{"compound": "monoclinic hafnia", "system": "copper at an interstitial site next to a lutetium atom occupying a hafnium lattice site, charge -1, spin 1/2, about C1 symmetry, nucleus: Hf with 7 O at 2.07 to 2.28 Å and 1 Cu at 2.69 Å, 2.69 Å from the atom with the most spin", "method": "r²SCAN on HSE06 geometries", "remark": "this charge is never the stable one", "net spin on the atom (in its Voronoi cell) [electrons]": 0.091}